## AlZrTaO6 (space group P42nm), (100) surface, 9.3 Å film
GGA-PBEsol results
ionization potential: 7.72 eV

## RbH2OF (space group Pnma), (010) facet, t_film = 4.1 Å
BLYP results
remark: doubtful: the cells may differ in a second way, such as a distortion that only some of them made, so their differences needn't come from the stated change
ionization potential: 6.00 eV